Crystal & Space group & Case & Theory & Remark & Result \\
\hline
BN (boron nitride) & F-43m & recoiling N atom, E_recoil = 29.7 eV, single run, T = 0 K, N = 184 atoms, CN = 4 (B), PKA direction [0.17 -1 0.01], 48° off the PKA→B bond vector, impact parameter b = 0.6 Å to N 3.6 Å ahead & r²SCAN molecular dynamics & - & E_pot(t = 2.78 fs) − E_pot(perfect crystal) 5.14 eV; E_pot(t = 3.92 fs) − E_pot(perfect crystal) 8.61 eV; E_pot(t = 5.13 fs) − E_pot(perfect crystal) 11.76 eV; E_pot(t = 7.86 fs) − E_pot(perfect crystal) 16.52 eV; E_pot(t = 12.18 fs) − E_pot(perfect crystal) 20.72 eV; E_pot(t = 18.11 fs) − E_pot(perfect crystal) 23.20 eV \\
orthorhombic Sb2Se3 & Pnma & Hf on Sb's site, on the 4c site with 5 Se neighbours at a mean 2.84 Å & DD-RSH-CAM & spin-orbit coupling matters here, and is left out; less sure for a partly filled d or f shell; this method missed its lab check & (+/-) CTL above the VBM 1.21 eV; (+/-) CTL below the CBM 0.16 eV \\
Si(110) with a full monolayer of atomic H in atop positions & - & ordered monolayer of the alkene C14H28 (Si-H* + R-CH=CH2 → Si-CH2CH2R*, R = dodecyl), 4.79 molecules/nm², 2 per cell & optB88-vdW on rev-vdW-DF2 geometries & this kind of calculation missed its lab check; such changes were mostly too negative & WF shift vs. uncoated substrate (flat-band vacuum-level step) -0.72 eV \\
β-Si3N4(0001) (F: 6.0 nm⁻², NH: 6.0 nm⁻²) & - & etch step (*N)2(*NH)SiF + HCl(g) → (*N)(*NH)SiClF + *NH (HCl breaking the Si-N back bond (to *N)), 1.50 nm² slab model & HSE06-D3(BJ)//r²SCAN+rVV10 & r2SCAN+rVV10 missed its lab check on barriers; a higher saddle may lie on the way; the saddle covers only a later part of the step; the saddle covers only part of the step & reverse activation energy 0.07 eV \\
amorphous indium-gallium oxide (1:2 In:Ga) & - & O atom (bonded to 3 Ga; 3.01 Å from the defect) at interstitial H (charge +1; as a hydroxyl; nearest metals Ga at 2.5 Å, Ga at 2.7 Å, Ga at 2.7 Å, In at 2.7 Å and Ga at 3.3 Å) & HSE06 on r²SCAN geometries & such values missed their lab check; a learned potential made the glass & ¹⁷O quadrupolar coupling constant C_Q 4.71 MHz \\
HfSiO4 (amorphous) & - & reaction Si-O + HBr → Si-Br + H-O of one molecule with one Si-O bond, single site chosen for a low-energy TS and product: bond length 1.6 Å, Si under attack bound to 4 O, departing O bound to 2 Si with a bond angle of 130° & r²SCAN+rVV10 & this method missed its lab check on reaction energies; a learned potential made the glass; the search is unsure in glasses with a metal; the attacked bond doesn't fully break & energy change on reaction, starting from the free gas and the gas-free glass (negative when favoured) -0.48 eV \\
Cu (copper) & Fm-3m & Al-Co pair (Al on Cu's site and Co on Cu's site), supercell of 108 sites, pair distance 2.55 Å, ideal sites 2.53 Å apart, 4 shared host neighbours & PBEsol on rescaled r²SCAN geometries & the same calculation in r2SCAN missed its lab check on indium's pairs in Cu and Ag & binding energy of the complex (positive if association is favoured) 0.142 eV \\
H_i in a-In-Ga-Zn-O (In:Ga:Zn = 4:1:1) & - & sample mean & HSE06 + transition-state theory with r²SCAN prefactors & a learned potential made the glass; the activation energy is too high, to judge by measurements & log10 diffusion coefficient (cm²/s) of the defect with charge +1 at T = 100 °C -18.8; log10 diffusion coefficient (cm²/s) of the defect with charge +1 at T = 200 °C -15.1; log10 diffusion coefficient (cm²/s) of the defect with charge +1 at T = 300 °C -12.7 \\
product-side complex in the gas-phase protolytic ligand exchange NbF5 + HBr → NbBrF4 + HF & - & S = 0 & PW6B95-D3(BJ)//ωB97X-D3(BJ) & not checked against measurements & enthalpy change from the free reactants at 298 K 0.9 kJ/mol \\
OH-functionalized amorphous SiO2 (4.1 groups/nm²) & - & reaction O-H* + O-Sn(OH)3* → (O)2Sn(OH)2* + H2O (condensation; following O-H* + SnCl4 → O-SnCl3* + HCl and then O-SnCl3* + H2O → O-SnCl2(OH)* + HCl and then O-SnCl2(OH)* + H2O → O-SnCl(OH)2* + HCl and then O-SnCl(OH)2* + H2O → O-Sn(OH)3* + HCl; the grafted Sn is bonded to one O and one OH of the surface), lateral cell size 1.45 nm² & RPBE//r²SCAN+rVV10 & not checked against measurements; one patch of a glass that a learned potential made & activation energy Ea 0.21 eV; backward activation energy from the adsorbed product complex 0.64 eV; overall barrier height including desorption, max(Ej − Ei) over all states i and later states j 0.44 eV \\
(111) surface of β-PbF2 & - & ligand transfer F* + SiCl2(CH3)2 → Cl* + SiFCl(CH3)2, which hands Cl to a top Pb atom (originally bonded to 7 F), A = 1.35 nm² per surface cell & r²SCAN+rVV10 & - & chlorine-lead distance in the transition-state geometry, for the bond that forms 3.86 Å; silicon-fluorine distance in the transition-state geometry, for the bond that forms 2.15 Å; Si-Cl separation at the saddle point (bond broken in the reaction) 2.12 Å; lower bound on the imaginary frequency of the transition state 132 1/cm \\
a single F adatom on monolayer 1T-PtSe2 & - & - & rev-vdW-DF2 & the same calculation in r2SCAN+rVV10 missed its lab check on barriers & Ea for hopping along the fast-diffusion direction 0.229 eV \\